Formula & Case & Method & Remark & Bader atomic charge of Rh at the migration starting point [e] & net magnetic moment (spin) before the hop [Bohr magnetons] & Shortest interatomic distance to Rh in the initial state of migration [Å] & Distortion energy of the amorphous matrix in the initial state of migration [eV] \\
\hline
an extra Rh atom in amorphous Al2SiO5 & charge +1, mean over cells & DFT-r2SCAN & a learned potential made the glass & 0.59 & 1 & 2.17 & 0.64 \\